Calculated properties

NbSnS3Se [P3m1, no. 156], substitutional chlorine impurity at the sulfur site (Cl_S) (site 1 of 3), 16.7% Cl doping by PBE+D3(BJ) → density of states within about 0.4 eV of the Fermi level 0.384 states/eV per atom
WMo7N8 [Pmm2], Ta substituting for Mo (site 3 of 5), 1 in 14 by PBEsol → density of states within about 0.4 eV of the Fermi level 0.381 states/eV per atom
tetrataenite (NiFe), substitutional aluminum impurity at the iron site (Al_Fe), on 1 of 16 sublattice sites by PBEsol → density of states within about 0.4 eV of the Fermi level 0.783 states/eV per atom, spin polarisation near the Fermi level -30.78 %, net spin moment of the cell 47.57 μB, largest spin moment on one atom 2.562 μB
RuCo2 [P-3m1] by WC (remark: not the ground state) → density of states within about 0.4 eV of the Fermi level 1.437 states/eV per atom, spin polarisation near the Fermi level -18.99 %, largest spin moment on one atom 1.339 μB
Zr2CSn MAX phase [P63/mmc, no. 194], neutral missing carbon atom (v_C), simulation box of 32 atoms by r2SCAN → density of states within about 0.4 eV of the Fermi level 0.429 states/eV per atom
MoN (molybdenum mononitride) [P63/mmc, no. 194], substitutional niobium impurity at the molybdenum site (Nb_Mo) (site 1 of 2), doped at 1 in 16, biaxially strained by -0.8% in the (0001) plane by PBEsol → density of states within about 0.4 eV of the Fermi level 0.376 states/eV per atom
cubic Laves phase YRh2, neutral boron in an interstitial position (B_i), simulation box of 24 atoms by r2SCAN → density of states within about 0.4 eV of the Fermi level 0.649 states/eV per atom
Na3AgIn2 [Fd-3m, no. 227], substitutional magnesium impurity at the silver site (Mg_Ag), on 1 of 4 sublattice sites by AM05 → density of states within about 0.4 eV of the Fermi level 0.353 states/eV per atom
Pt3NiAl4 [R3, no. 146], -0.5% biaxial strain in the (0001) plane ({111} of the parent cubic lattice) by PBE (remark: doubtful) → density of states within about 0.4 eV of the Fermi level 0.189 states/eV per atom
LaFe4P12 [Im-3] by r2SCAN → density of states within about 0.4 eV of the Fermi level 0.286 states/eV per atom
Ta5NbN6 [Pm, no. 6] by PBEsol → density of states within about 0.4 eV of the Fermi level 0.113 states/eV per atom
HfZrTiN3 [Imm2] by PBE → density of states within about 0.4 eV of the Fermi level 0.380 states/eV per atom
Li9Al4 [P-1, no. 2], substitutional mercury impurity at the aluminum site (Hg_Al) (site 1 of 2), on 1 of 8 sublattice sites by PBE+D3 → density of states within about 0.4 eV of the Fermi level 0.282 states/eV per atom
Nb2CP [P63/mmc], Sc substituting for Nb, 1 in 16 by rev-vdW-DF2 → density of states within about 0.4 eV of the Fermi level 0.311 states/eV per atom
YHfTi2 [Pmm2, no. 25] by PBE → density of states within about 0.4 eV of the Fermi level 1.316 states/eV per atom
Ge4Si3C [P3m1, no. 156], substitutional gallium impurity at the germanium site (Ga_Ge) (site 3 of 4), on 1 of 16 sublattice sites by GFN1-xTB (tight binding) (remark: doubtful: the cells may differ in a second way, such as a distortion that only some of them made, so their differences needn't come from the stated change) → density of states within about 0.4 eV of the Fermi level 0.208 states/eV per atom
Hf6NiSb2 [P31m, no. 157], neutral missing antimony atom (v_Sb), simulation box of 27 atoms by PBE → density of states within about 0.4 eV of the Fermi level 0.828 states/eV per atom
NaCu4S3O [P3m1] by PBEsol → density of states within about 0.4 eV of the Fermi level 0.293 states/eV per atom
ZrTe2 (zirconium ditelluride) [P-3m1, no. 164] by LDA → density of states within about 0.4 eV of the Fermi level 0.367 states/eV per atom
Pt2Mo-type VNi2 [Immm], neutral V-on-Ni antisite, 27-atom cell by PBEsol → density of states within about 0.4 eV of the Fermi level 0.946 states/eV per atom
ordered PtS0.5Se1.5 [P3m1, no. 156] by PBE+rVV10L → density of states within about 0.4 eV of the Fermi level 0.233 states/eV per atom
Co3NiSi4 [R3, no. 146] by r2SCAN → density of states within about 0.4 eV of the Fermi level 0.327 states/eV per atom
B1 indium nitride by rev-vdW-DF2 → density of states within about 0.4 eV of the Fermi level 0.181 states/eV per atom
orthorhombic platinum silicide [Pnma, no. 62] by LDA → density of states within about 0.4 eV of the Fermi level 0.234 states/eV per atom
LaRuSi [P4/nmm, no. 129] by TPSS → density of states within about 0.4 eV of the Fermi level 0.673 states/eV per atom
Ni3Al4 [R-3m, no. 166] by PBEsol → density of states within about 0.4 eV of the Fermi level 0.588 states/eV per atom
Li2Mg [Cmcm, no. 63], substitutional cadmium impurity at the magnesium site (Cd_Mg), on 1 of 12 sublattice sites by PBEsol → density of states within about 0.4 eV of the Fermi level 0.479 states/eV per atom
C15 yttrium dialuminide, neutral missing aluminum atom (v_Al), simulation box of 48 atoms by PBE (remark: doubtful: the average over energy may be far from the value at the Fermi level itself, and can even change the other way) → density of states within about 0.4 eV of the Fermi level 0.563 states/eV per atom
LiTi2O4 [Imm2, no. 44], substitutional hydrogen impurity at the oxygen site (H_O) (site 3 of 4), on 1 of 20 sublattice sites by r2SCAN → density of states within about 0.4 eV of the Fermi level 0.238 states/eV per atom
Li4Rh2HgSi [R3m, no. 160] by PBEsol → density of states within about 0.4 eV of the Fermi level 0.384 states/eV per atom
B2NAs [C2/m, no. 12], substitutional oxygen impurity at the nitrogen site (O_N), (010) biaxial strain ε_∥ = +3% (ordered-cell indexing), 25% O by GFN1-xTB (tight binding) → density of states within about 0.4 eV of the Fermi level 0.194 states/eV per atom
NbWTi2O8 [Cmmm, no. 65], neutral missing oxygen atom (v_O) (next to 1 Nb and 2 Ti), simulation box of 24 atoms by PBE → density of states within about 0.4 eV of the Fermi level 0.515 states/eV per atom